Calculated properties

AMSET without the carriers' screening of phonons (r2SCAN's bands fitted to HSE06's, with spin-orbit coupling) predicts that SrAl2SiO3N2 in P212121 has a Fröhlich scattering fraction for electrons in the impurity-free crystal at 600 K of 99 %, an n-type power factor anisotropy at 600 K (AMSET, best-axis peak over worst-axis value at the same doping) of 1.2, an n-type PF_max at 600 K (AMSET, best axis) of 1.6 μW/(cm K²), an electrical conductivity at an electron concentration of 10¹⁹ cm⁻³ and 600 K (AMSET) of 15 S/cm and an AMSET-calculated mobility at 600 K for an electron concentration of 10¹⁹ cm⁻³ of 10 cm2/V·s.

DFT (r2SCAN) gives KSmB12 in Fm-3m a minimum plasma energy over polarizations of 1.88 eV, an intermediate-to-maximum principal plasma frequency ratio of 1, an α_sol (flat surface) of 72 %, a visible light transmission (VLT) at 10 nm film thickness of 51 %, a −ε_1/ε_2 at 633 nm of 0.00 and a reflectance (633 nm) of 32 %.

r2SCAN+rVV10 gives Sn2As2Te5 in Cm a volume per atom of 29.6 Å³/atom.

DFT (r2SCAN) predicts that La2ZrS5 in Pnma has a shear modulus μ of 40 GPa and an E-modulus of 102 GPa.

DFT (r2SCAN) predicts that Nb3Si2 in P4/mbm has a hyperbolic window width ΔE of 0.00 eV, a chroma of 5, a CIELAB L* of 77, an a* of 2, a b* of 4 and a minimum plasma energy over polarizations of 3.04 eV.

hybrid DFT (HSE06) predicts that LiPa3O8 in Pm-3m has a computed direct band gap of 4.35 eV, a computed electronic band gap E_g with SOC included of 4.07 eV, a mass density of 9.27 g/cc and a decomposition energy (negative if stable) of -28 meV atom⁻¹.

DFT (r2SCAN) predicts that the (100) surface of Nb3Pd in Pm-3n has a specific surface energy of 2.46 J/m².

DFT (r2SCAN) predicts that Y3Pd20P6 in Fm-3m has a bulk modulus of 165 GPa.

DFT (r2SCAN) gives the (201) surface of Ag2CdSiSe2S2 in C2 a specific surface energy of 0.39 J/m².

G0W0@r2SCAN gives Rb2TeO4 in P21/c a computed difference between the direct and fundamental G0W0 band gaps without excitonic effects of 0.00 eV.

hybrid DFT (HSE06) gives double perovskite Ca2InOsO6 (remark: without scattering by spins) a 300 K lattice thermal conductivity (LTC) along a from the Peierls–Boltzmann equation using HSE06 of 5.36 W/(m K), a lattice thermal conductivity along the b axis at 300 K from the Boltzmann transport equation with HSE06 of 5.24 W/(m K), a lattice part of the thermal conductivity parallel to c at 300 K (Boltzmann transport theory, HSE06 hybrid DFT) of 5.34 W/(m K), a mean phonon thermal conductivity κ_ph at 300 K for isotopically pure material (Boltzmann transport, HSE06) of 5.48 W/(m K) and a largest eigenvalue of the κ_l tensor at 300 K (HSE06 + BTE) of 5.98 W/(m K).

HSE06+D3 gives rubidium metaphosphate in Pna2_1 a computed direct band gap of 7.00 eV and a mass density of 3.16 g/cc.

Boltzmann equation in r2SCAN predicts that InGa2N3 in Cmc2_1 has a r2SCAN BTE coherent share of κ_lat at 300 K of 0.00 %, a ratio of largest to smallest principal lattice thermal conductivity at 300 K from the phonon Boltzmann equation at the r²SCAN level of 1.10, a smallest principal value of the lattice thermal conductivity tensor at 300 K from the Boltzmann transport equation with r²SCAN of 62.56 W/(m K), a mean fractional phonon linewidth at T = 300 K from r²SCAN Boltzmann transport calculations of 0.30 % and a lattice thermal conductivity (κ_xx + κ_yy + κ_zz)/3 at 300 K (r2SCAN, BTE) of 66.12 W/(m K).

r2SCAN+rVV10 gives La2Rh3Bi2 in I213 a bulk modulus of 75 GPa.

DFT (r2SCAN) gives Zr3AuS in Cmcm a volume per atom of 20.2 Å³/atom.

DFT (r2SCAN) gives barium manganate(V) in R-3m a bulk modulus of 79 GPa.